Calculated properties

* orthorhombic FeSe<sub>2</sub>, external pressure of 2 GPa: PBEsol distance from Fe to its farthest first-shell neighbor 2.334 Å, dilatation ΔV/V -1.379 %